{"formula": "orthorhombic intermetallic Nb2Co3Al", "sg": "Cmmm, #65", "xc": "PET-OMat-S (machine-learned potential)", "E_f [eV per atom]": -0.22}
{"formula": "cubic calcium zirconium selenide Ca6ZrSe8", "sg": "Fm-3m, #225", "xc": "PBEsol", "elastic stiffness coefficient c44 [GPa]": 23.89, "Poisson's ratio (Hill)": 0.231, "longitudinal sound speed in the polycrystalline material [km/s]": 4.595, "polycrystalline shear wave velocity [km/s]": 2.719, "Debye temperature from elastic constants [K]": 301.5}
{"formula": "β-V2O5", "sg": "P21/m, #11", "case": "(001) biaxial strain, ε = +2.4%", "xc": "rVV10", "frequency of the lowest Γ-point optical mode (negative values denote imaginary frequencies) [cm⁻¹]": 57.53}
{"formula": "MgPt2Co", "sg": "C2/m", "xc": "rev-vdW-DF2", "electronic density of states near the Fermi level (within about 0.4 eV) [states/eV per atom]": 0.958, "spin polarisation near the Fermi level [%]": -55.12, "largest atomic spin magnetic moment [μ_B]": 1.778}
{"formula": "InSb3STe2Se3", "sg": "Cm", "xc": "r2SCAN+D3(BJ)-ATM", "E_f [eV per atom]": -0.32}
{"formula": "monoclinic Ba2Sb2Se5", "sg": "P21/c, #14", "xc": "PBEsol", "polycrystalline shear wave velocity [km/s]": 1.515, "Debye temperature from elastic constants [K]": 159.6}
{"formula": "Li4CuBr5", "sg": "R3m", "xc": "PBEsol", "remark": "without LO-TO splitting", "highest phonon wavenumber at q = 0 (without LO–TO splitting) [cm⁻¹]": 372}
{"formula": "4H-SnS2", "case": "(0001) biaxial strain, ε = +2%", "xc": "PET-MAD-S 1.6+D3(BJ) (machine-learned potential)", "E_strain [meV atom⁻¹]": 9.114, "average in-plane stress (tensile positive) [GPa]": 3.099}
{"formula": "monoclinic MgLi2GeS2Se2", "sg": "C2, #5", "xc": "PBEsol", "Debye temperature from elastic constants [K]": 265.2}
{"formula": "GdNi4Sn", "sg": "Cmmm", "xc": "PBEsol", "electronic density of states near the Fermi level (within about 0.2 eV) [states/eV per atom]": 0.766, "spin polarisation near the Fermi level [%]": -0.23, "Hill-averaged shear modulus GH [GPa]": 65.04, "VRH Young's modulus [GPa]": 170.2, "largest atomic spin magnetic moment [μ_B]": 6.908, "Poisson's ratio (Hill)": 0.309}
{"formula": "MoPd4", "sg": "R-3m", "case": "+1.5% biaxial strain in the (0001) plane", "xc": "PBEsol", "mean atomic volume [Å^3/atom]": 14.9}
{"formula": "trigonal Cs6Te2SeS", "sg": "P3, #143", "xc": "r2SCAN+SOC", "remark": "doubtful", "electron effective mass m* [m0]": 0.61}
{"formula": "KRhF6", "sg": "R-3", "case": "at 5 GPa", "xc": "WC", "net magnetization [μB per atom]": 0.25}
{"formula": "monoclinic bismuth selenide Bi2Se3", "sg": "P21/m, #11", "case": "-4.5% (100) biaxial strain, out-of-plane dimension fixed", "xc": "r2SCAN", "E_strain [meV atom⁻¹]": 34.15, "average in-plane stress (tensile positive) [GPa]": -4.210}
{"formula": "cubic intermetallic NbCd3", "sg": "Pm-3m, #221", "xc": "rVV10", "electronic density of states near the Fermi level (within about 0.2 eV) [states/eV per atom]": 0.460, "mean Fermi speed [10⁵ m/s]": 4.500}
{"formula": "trigonal Ga2Hg2S3Te", "sg": "P3m1, #156", "case": "under 1 GPa pressure", "xc": "rVV10", "mean atomic volume [Å^3/atom]": 26.5}
{"formula": "orthorhombic GaAl3PSb3", "sg": "Amm2, #38", "xc": "HISS+SOC", "mean atomic volume [Å^3/atom]": 26.6}
{"formula": "CaCdAl8O14", "sg": "C2", "case": "+0.75% uniaxial strain along [010]", "xc": "vdW-DF3-opt2", "mean atomic volume [Å^3/atom]": 12.5}
{"formula": "cubic intermetallic CrSn4", "sg": "Im-3m, #229", "xc": "LAK", "electronic density of states near the Fermi level (within about 0.2 eV) [states/eV per atom]": 0.460, "spin polarisation near the Fermi level [%]": 45.04, "largest atomic spin magnetic moment [μ_B]": 3.226}
{"formula": "rhombohedral ordered Ge0.5Si0.5C", "sg": "R3m, #160", "case": "under 5 GPa pressure", "xc": "GFN1-xTB (tight binding)", "computed band gap Eg [eV]": 0.69}
{"formula": "cubic calcium magnesium telluride CaMg3Te4", "sg": "Pm-3m, #221", "xc": "PBEsol", "bulk modulus B [GPa]": 47}
{"formula": "hexagonal LiO", "sg": "P63/mmc, #194", "case": "(11-20) biaxial strain, ε = +1%", "xc": "r2SCAN", "E_strain [meV atom⁻¹]": 0.894, "average in-plane stress (tensile positive) [GPa]": 1.768}
{"formula": "rhombohedral TlAsTe2", "sg": "R3m, #160", "xc": "r2SCAN", "remark": "doubtful", "hole conductivity effective mass (directional harmonic mean) [m0]": 0.679}
{"formula": "orthorhombic yttrium palladium tin silicide Y2Pd4SnSi3", "sg": "Amm2, #38", "xc": "PBEsol", "E_f [eV per atom]": -0.92}